[HSE06] MnCo5Ga2 (100) (space group #139), 6.0 Å slab (remark: doubtful): work function Φ = 4.37 eV
[HSE03] TiCu2Ga (110) (space group #225), 6.3 Å slab: work function Φ = 4.60 eV
[rev-vdW-DF2] Ta3V2C5, (100) film, about 9 Å thick ({211} on the underlying cubic axes): work function Φ = 4.48 eV
[HSEsol+SOC] Sc3PdO, thin (100)-oriented layer, thickness ≈ 9 Å, indices referred to the ordered cell, Bi substituted for the outermost Sc: work function Φ = 4.05 eV
[r2SCAN] platinum monoboride (PtB), thin (100)-oriented layer, roughly 8 Å in thickness, outermost Pt sites occupied by Pd: work function Φ = 4.62 eV
[HSE06] Y7Pd2S2 (space group Imm2), (010) surface, 7.4 Å film: work function Φ = 3.47 eV
[HSE06] Ta2Mn3Si (space group P63/mmc), (10-10) surface, 12.5 Å film (remark: doubtful): work function Φ = 4.59 eV
[HSE06] Fe2CoNi3 (11-20) (space group #164), 3.7 Å slab (remark: doubtful: the cells may be in different spin or electronic states, so their differences needn't come from the stated change): work function Φ = 3.94 eV
[rev-vdW-DF2] NbMoS2Se2 (space group #8), two-dimensional crystal, 1 ML (remark: doubtful): work function Φ = 5.72 eV
[HSE06] TaSn2 (101) (space group #140), 10.8 Å slab: work function Φ = 4.34 eV
[PBEsol] TiNbFe4 (10-10) (space group #164), 4.0 Å slab (remark: doubtful): work function Φ = 4.26 eV
[v2-sregTM] AgInSn3 (001) (space group #12), 5.8 Å slab: work function Φ = 4.24 eV